[HSE06 hybrid DFT] diamond (C), vacancy–beryllium complex (Va_C–Be_C), charge -2, spin 1, about C3v symmetry, nucleus: C with 4 C at 1.54 Å, 2.46 Å from the atom with the most spin, mean of 6 alike: smallest-magnitude principal value of the ¹³C hyperfine tensor = 10.5 MHz, A(¹³C) principal value (second largest in magnitude) = 10.6 MHz, A(¹³C) principal value (largest in magnitude) = 15.9 MHz, core-polarization correction to the ¹³C Fermi-contact hyperfine coupling = -1.65 MHz
[HSE06 hybrid DFT] 3C-SiC [F-43m], gallium dopant on a silicon site, 3C polytype, charge 0, spin 1/2, about C3v symmetry, nucleus: C with 3 Si at 1.86 Å and 1 Ga at 2.11 Å, with the most spin: smallest-magnitude principal value of the ¹³C hyperfine tensor = -5.14 MHz, A(¹³C) principal value (second largest in magnitude) = -5.14 MHz, A(¹³C) principal value (largest in magnitude) = 89.4 MHz, core-polarization correction to the ¹³C Fermi-contact hyperfine coupling = -36.5 MHz